Crystal, Space group, Method, Result
O5ScTi2, Cmcm, DFT-r2SCAN, largest local moment 0.31 Bohr magnetons; μ_0M_s 0.00 T; energy change from FM to the most stable non-FM ordering -4 meV per magnetic atom
Cs3N8O8Sc8Zr4, P321, DFT-r2SCAN, density 5.14 g/cm^3; energy relative to competing phases 40 meV/atom; E_coh 6.39 eV atom⁻¹; electronic DOS g(E_F) 0.13 per eV per atom
Na3Lu5Ag2O10, R-3m, DFT-r2SCAN, net magnetization 0.00 Bohr magnetons per atom
O3Pd2, Cmmm, DFT-r2SCAN, average volume per atom 11.4 Å^3/atom